DFT results

[ωB97X-D3(BJ)] gas-phase abstraction Ni(tmeda)Cl2 + OH → Ni(CH3N(CH3)CH2CHN(CH3)CH3)Cl2 + H2O, tmeda: tetramethylethylenediamine (remark: spin-contaminated): net atomic charge of Ni in the first product by Hirshfeld partitioning = 0.19 e
[ωB97X-D3(BJ)] the gas-phase abstraction Ni(acac)2 + OH → Ni(CH3C(O)CHC(CH2)O)(acac) + H2O, acac: acetylacetonate (remark: a ground state's spin is unsure): net atomic charge of Ni in the first product by Hirshfeld partitioning = 0.42 e
[ωB97X-D3(BJ)] Ni(dmap)2 + H → Ni(CH3N(CH3)CH2CH(CH2)O)(dmap) + H2 abstraction channel in the gas phase, dmap: 1-dimethylamino-2-propoxide: net atomic charge of Ni in the first product by Hirshfeld partitioning = 0.17 e, H–H bond distance (new bond, second product) = 0.76 Å, Mayer bond order between the two newly bonded H atoms of the second product = 1.00
[ωB97X-D3(BJ)] gas-phase abstraction Ni(dmap)2 + OH → Ni(CH3N(CH3)CH2C(CH3)O)(dmap) + H2O, dmap: 1-dimethylamino-2-propoxide: net atomic charge of Ni in the first product by Hirshfeld partitioning = -0.02 e, r(O–H) for the bond formed in the second product = 0.96 Å, O-H Mayer BO (bond formed, product 2) = 1.00, Hirshfeld (stockholder) charge on the second product's O atom = -0.33 e